Simulation summary

| formula | symmetry | theory | result |
|---|---|---|---|
| FeCo2Pt9 | P4/mmm | DFT-r2SCAN | unscreened plasma frequency 5.64 eV; √⟨v_F²⟩ 4.92 ×10⁵ m/s; bulk resistivity × electron mean free path 8.99 ×10⁻¹⁶ Ω m²; ωp,min 5.33 eV; highest plasma frequency ωp in any direction 5.78 eV; ρλ along the most favorable axis 8.50 ×10⁻¹⁶ Ω m² |
| LaMo2SbO9 | C2/c | r2SCAN + spin-orbit coupling | Eg (r2SCAN+SOC) 3.52 eV |